* AlNi7Ge2 (I4/mmm): r2SCAN meta-GGA Ni 3d PDOS per atom integrated over occupied states 8.9, band center ε_3d − E_F of occupied Ni states -1.97 eV, Al 3p PDOS per atom integrated over occupied states 2.5, band center ε_3p − E_F of occupied Al states -3.96 eV, Ge 4s PDOS per atom integrated over occupied states 1.5, band center ε_4s − E_F of occupied Ge states -9.85 eV
* BeRaCl4 (Pnna): r²SCAN+rVV10 Cl 3p PDOS per atom integrated over occupied states 5.6, centroid of the occupied Cl 3p PDOS (E_VBM = 0) -1.33 eV